First-principles data

Formula  System  Functional  Perpendicular kinetic energy E⊥ of Mo at 169.25 fs [eV]  Perpendicular kinetic energy E⊥ of Mo at 222.58 fs [eV]
initially clean Mo(100) with 1.3 N atoms added per nm²  recoil ejection of Mo from the surface, single MD trajectory, 6.792 eV outward normal recoil of Mo (9 Mo-Mo, 1 Mo-N surface bonds, depth 0.60 Å below the top atom), cell area 0.79 nm², 0 K  r2SCAN molecular dynamics  0.53  0.35